DFT results

aqueous [Hg(C3H4N2)(OH)(H2O)]⁺, T-shaped, singlet, ligand bound by 1 ring N, protonated at ring N; ligand, in any protonation state: pyrazole by ωB97M-V/SMD//B3LYP-D4 with no outer waters => IAO charge on Hg 1.35 e, intrinsic atomic orbital charge on the pyrazole ligand 0.27 e, OH ligand charge (IAO) -0.64 e, IAO-derived charge of the aquo ligand 0.02 e, maximum hydrogen IAO charge 0.422 e
aqueous-phase [Hg(C<sub>2</sub>H<sub>8</sub>N<sub>2</sub>)(H<sub>2</sub>O)<sub>3</sub>]2+, distorted square pyramidal, singlet, ligand bound by 2 amine N; ligand, in any protonation state: ethylenediamine by ωB97M-V/SMD//B3LYP-D4 with no outer waters => IAO charge on Hg 1.44 e, intrinsic atomic orbital charge on the ethylenediamine ligand 0.35 e, average IAO charge per water ligand 0.07 e, maximum hydrogen IAO charge 0.443 e
aqueous-phase [Hg(C<sub>3</sub>H<sub>4</sub>N<sub>2</sub>)(H<sub>2</sub>O)<sub>5</sub>]2+, distorted octahedral, singlet, ligand bound by 1 ring N, protonated at ring N; ligand, in any protonation state: pyrazole by ωB97M-V/SMD//B3LYP-D4 with no outer waters => IAO charge on Hg 1.49 e, intrinsic atomic orbital charge on the pyrazole ligand 0.18 e, average IAO charge per water ligand 0.07 e, maximum hydrogen IAO charge 0.441 e
aqueous-phase [Hg(H<sub>2</sub>O)<sub>6</sub>]2+, octahedral, singlet by ωB97M-V/SMD//B3LYP-D4 with no outer waters => IAO charge on Hg 1.53 e, average IAO charge per water ligand 0.08 e, maximum hydrogen IAO charge 0.434 e
[Hg(C<sub>2</sub>O<sub>4</sub>)(H<sub>2</sub>O)<sub>3</sub>](aq), distorted square pyramidal, singlet, ligand bound by 2 carboxyl O; ligand, in any protonation state: oxalate by ωB97M-V/SMD//B3LYP-D4 with no outer waters => IAO charge on Hg 1.51 e, intrinsic atomic orbital charge on the oxalate ligand -1.74 e, average IAO charge per water ligand 0.08 e, maximum hydrogen IAO charge 0.438 e